Simulation summary

Pd17Se14 (Cmmm), (100) surface by DFT-r2SCAN → r2SCAN molecular adsorption energy of CH4 -0.12 eV
Ra2Pa2O7 (Fd-3m) by DFT-r2SCAN → bulk elastic modulus 116 GPa
TaNTe (P4/nmm), (001) surface by DFT-r2SCAN → γ_surf 0.05 J/m^2
cubic CuSe2 by DFT-r2SCAN → total magnetic moment per atom 0.00 μ_B/atom
KSc3S4 (R-3m) by r²SCAN+rVV10 → total magnetic moment per atom 0.00 μ_B/atom
Li5Ga11Sb6SiSe9S3 (P1) by G0W0 with spin-orbit coupling → calculated E_gap 2.09 eV
Pt6CuPb (110) surface (Fm-3m) by r²SCAN+rVV10 (remark: perhaps lowered by a distortion) → γ_surf 1.72 J/m^2
Ag2MgGeS4 (I-4), (112) surface by r²SCAN+rVV10 → γ_surf 0.72 J/m^2
Ni3Mn3V4O16 (C2221) by r²SCAN+U → mean atomic volume 11.3 Å^3/atom
SrLa7Cr4Ru4O24 (P1) by DFT-r2SCAN → enthalpy of formation -2.73 eV atom⁻¹
ThB2C2 (P4/mbm) by DFT-r2SCAN → shear modulus G 146 GPa, E 354 GPa
NbO(PO4) (P4/n) by rev-vdW-DF2 → enthalpy of formation -2.59 eV atom⁻¹
PdVTe2 (Pmna) by r²SCAN+rVV10 → energy per unit area required to peel a layer from the bulk 25.2 meV Å⁻²
La2MgTiO6 (P21/c), (11-2) surface by DFT-r2SCAN (remark: perhaps lowered by a distortion) → γ_surf 1.21 J/m^2
ordered GeTe0.5S1.5 (I-4) by DD-r²SCANH with spin-orbit coupling → smallest vertical gap relative to the band gap E_g, both from DD-r2SCANH 0.00 eV
Na7La8NS14 (Cm) by DFT-r2SCAN → mean atomic volume 25.1 Å^3/atom